Calculated properties

A surface W atom (bonded to 10 W, and to 3 C of the adsorbate; 0.1 Å above the adsorbate-free surface's top heavy atom) beside intact adsorbed aniline on pristine tungsten (110) substrate (coverage 0.88 per nm²) was studied in r2SCAN+rVV10, where its smallest bond length d(W–W) equals 2.73 angstrom, its longest W–W bond equals 3.18 angstrom, its minimum substrate–adsorbate bond length d(W–C) equals 2.19 angstrom and its distance from W to its farthest bonded C neighbour in the adsorbate equals 2.51 angstrom.